Computed values

compound & space group & case & method & remark & result \\
\hline
amorphous oxide with a metal composition of In:Ga:Zn = 3:1:2 & - & Ga atom (bonded to 4 O; 2.37 Å from the defect) at interstitial H (charge -1; as H on metal; nearest metals Zn at 1.7 Å, In at 1.9 Å, Ga at 2.4 Å, Zn at 3.2 Å and In at 3.3 Å) & LAK on r²SCAN geometries & such values missed their lab check; a learned potential made the glass; usually not the lowest form at this charge & ⁷¹Ga quadrupole coupling constant (C_Q) -17.4 MHz \\
InGaZnO$_{4}$ & P2/m & O$_{i}$, Ga and Zn ordered in rows, charge -1, spin 1/2, about Cs symmetry, nucleus: O with 1 Ga at 1.96 Å and 3 In at 2.12 to 2.34 Å, 4.45 Å from the atom with the most spin & DD-PBE0 on HSE06 geometries & this charge is never the stable one; the state is in doubt & ¹⁷O isotropic hyperfine coupling constant -26.4 MHz; ¹⁷O anisotropic HFCC A$_{aniso}$ (A∥ = A$_{iso}$ + 2A_aniso) -10.5 MHz; ¹⁷O quadrupole coupling constant 1.48 MHz; Voronoi spin population of the atom 0.059 electrons \\
the gas-phase dissociation BH2(OiPr) → BH(OiPr) + H & - & - & CCSD(T)//ωB97X-D3(BJ) & not checked against measurements & bond dissociation energy (BDE) at 0 K 4.42 eV \\
clean (0001) surface of ruthenium & - & surface Ru atom (bonded to 9 Ru, and to Ta of the adsorbate; 0.1 Å above the adsorbate-free surface's top heavy atom) beside reacted Ta(NMe2)5 (split into C8H24N4Ta (on Ru) and C2H6N (on Ru)), adsorbate coverage of 0.99 per nm² & RPBE ΔSCF on r²SCAN+rVV10 geometries & its lab check passed, but had no case like this; other products may be lower & Ru 3d5/2 BE (vs. E$_{F}$, one-point calibration to experiment) 279.68 eV; ΔE$_{B}$(Ru 3d5/2) relative to the substrate line -0.31 eV \\
Ge–Ge bond cleavage in GeH$_{2}$(GeH$_{3}$)-GeH$_{3}$ (Ge cluster model) by H2O, assisted by H$_{3}$PO$_{4}$, in aqueous solution & - & direct mechanism with no adduct intermediate, 3 additional explicit waters, etchant concentration 1 mol/L & ωB97M-V/C-PCM//B3LYP-D4 & this method missed its lab check; in ωB97M-V/SMD it lies below a neighboring minimum, so is no barrier from that side & G(TS2) − G(separated reactants) for H transfer at 25 °C 164.7 kJ/mol \\
amorphous TiO2 with 4.1 OH per nm² & - & reaction C4H12NOSi* + H* → C4H13NOSi at a full inhibitor layer of bis(dimethylamino)dimethylsilane (bound by SiMe2(NMe2)2 + H* → SiC4H12N* + C2H7N; 2.0 per nm²), 1.46 nm² cell & transition-state theory on HSE06-D3(BJ)//r²SCAN+rVV10 & r2SCAN+rVV10 missed its lab check on layers' densities and losses; a higher saddle may lie on the way; one patch of a glass that a learned potential made & E$_{a}$(forward, 250 °C) in the Arrhenius rate law 0.77 eV; base-10 logarithm of the forward rate constant in s⁻¹ at 250 °C 4.6; common logarithm of the rate coefficient for the reverse process (per second) at 250 °C 6.0 \\
GaAs & F$\bar{4}$3m & Mn substituting for Ga at the Ga core of a 30° Shockley partial, Burgers vector 1/6⟨112⟩, line along ⟨110⟩, glide plane (111), core structure: glide set, with its core atoms paired along the line, one defect per 16.0 Å of line & r²SCAN & - & d$_{NN}$(Mn), bulk, q = -1 2.49 angstrom; q_Löwdin(Mn), bulk, defect charge -1 1.06 e; local magnetic moment of Mn in the bulk host, charge state -1 (Hirshfeld partitioning) 4.35 Bohr magnetons \\
gaseous Zr(NEtMe)⁺ & - & triplet, rearranged, cation of: (ethylmethylamido)zirconium & ωB97X-D3(BJ) & - & Hirshfeld atomic charge of Zr 0.83 e; Hirshfeld spin density on Zr 1.92 \\
production of NH$_{2}$⁻ plus CuF by dissociative attachment of a free electron to vapor-phase CuF(NH$_{2}$) & - & - & PBE0-D3(BJ)//ωB97X-D3(BJ) & not checked against measurements; the double hybrid and the other functionals disagree & 0 K thermochemical limit for the reaction 2.19 eV \\
ligand redistribution BCl$_{3}$(g) + SiH$_{3}$N(CH$_{3}$)$_{2}$(g) → BCl$_{2}$N(CH$_{3}$)$_{2}$(g) + SiH$_{3}$Cl(g) & - & - & transition-state theory with Eckart tunneling on ωB97M-V//ωB97X-D3(BJ) & not checked against measurements; overstated, as the saddle lies below the reactants & log₁₀[k$_{∞}$(100 °C)/(cm³ molec⁻¹ s⁻¹)] -12.5; log₁₀[k$_{∞}$(200 °C)/(cm³ molec⁻¹ s⁻¹)] -13.1; log₁₀[k$_{∞}$(300 °C)/(cm³ molec⁻¹ s⁻¹)] -13.5; log₁₀[k$_{∞}$(400 °C)/(cm³ molec⁻¹ s⁻¹)] -13.8 \\
gas-phase reaction VO(OH)3 → VO(OH)2 + OH & - & - & r²SCAN-D4//PBE0-D3(BJ) & not checked against measurements & bond dissociation enthalpy (BDE) at 298 K 420.3 kJ/mol \\
short-circuited NbN(111)/Ga$_{0.67}$Sc$_{0.33}$N(0001)/NbN(111) capacitor with a wurtzite film and Nb-terminated electrodes & - & film thickness 8 cation planes, less abundant cation ordered in zigzag chains, rock-salt-structured NbN strained in-plane to match the film, atomically sharp interfaces, single-domain state & r²SCAN+rVV10 & not checked against measurements & principal strain ε$_{min}$ of the electrode constrained to the film lattice (negative if compressive) 6.2 %; higher principal misfit strain in the electrode fitted to the film (+ tensile, − compressive) 6.2 % \\